* Br2 I2 Pt1 in Cmmm: r2SCAN+D3(BJ) formation energy from the elements -0.5 eV atom⁻¹
* Re1 S2 Se2 Ta1, nanosheet: DFT (LDA) (remark: doubtful) CBM depth below vacuum 4.8 eV
* CsRbK2Pt2Te4 in C2: hybrid DFT (HSE06) distance from platinum to the closest atom in its first coordination shell 2.644 Å, d_max from Pt to its first coordination shell 2.656 Å
* C10H14N4NiO10 in P-1, at 6 GPa: r2SCAN+rVV10 magnetic moment 0.1 μB per atom